At the PET-OMat-S (machine-learned potential) level, Sc$_5$InN$_6$ [C2/m] ((100) plane strained biaxially by -1%) shows an energy relative to the unstrained cell of 3.178 meV/atom and a mean in-plane stress, positive in tension of -4.350 GPa.

At the rev-vdW-DF2 level, YScInN$_3$ [I4mm] (remark: doubtful) shows an electron effective mass of 0.30 electron masses.